DFT (r2SCAN) run on gallium mononitride, B_Ga-F_i complex, charge state -1, C_3v symmetry finished: boron–fluorine bond distance in the defect center = 1.365 Å, total spin magnetic moment = 0 μ_B